Computed values

| Compound | Symmetry | System | Theory | Remark | Integrated p spin density inside the atomic PAW sphere [electrons] |
|---|---|---|---|---|---|
| monoclinic ZrO2 | - | Y incorporated on the Zr sublattice (Y_Zr), charge +1, spin 1, about C1 symmetry, nucleus: O with 3 Zr at 2.07 to 2.17 Å, 2.66 Å from the atom with the most spin | hybrid DFT (HSE06) | a lower, rearranged state exists | 0.051 |
| zircon-type HfSiO4 | - | H–Y complex (H_i–Y_Hf), charge +1, spin 1/2, about C1 symmetry, nucleus: O with 1 Si at 1.60 Å, 1 Hf at 2.17 Å and 1 Y at 2.33 Å, 2.55 Å from the atom with the most spin | hybrid DFT (HSE06) | - | 0.040 |
| hafnium zirconium oxide HfZrO4 | Pc | F–Al complex (F_O–Al_Hf), polar orthorhombic phase, Hf and Zr in alternate (001) planes, charge +1, spin 1/2, on the O site with 2 Hf and 1 Zr at a mean 2.11 Å, about C1 symmetry, nucleus: O with 2 Hf at 2.01 to 2.20 Å and 1 Zr at 2.16 Å, 2.72 Å from the atom with the most spin | hybrid DFT (HSE06) | a lower, rearranged state exists | 0.028 |
| baddeleyite-type HfO2 | - | vacancy–Nb complex (V_O–Nb_Hf), charge -3, spin 1, on the O site with 3 Hf at a mean 2.08 Å, about C1 symmetry, nucleus: O with 3 Hf at 2.07 to 2.15 Å, 2.83 Å from the atom with the most spin | hybrid DFT (HSE06) | the ground state is unsure | 0.009 |
| corundum (Al2O3) | - | vacancy–Y complex (V_O–Y_Al), charge -1, spin 1/2, about C1 symmetry, nucleus: O with 4 Al at 1.84 to 2.07 Å, 3.19 Å from the atom with the most spin | hybrid DFT (HSE06) | - | 0.027 |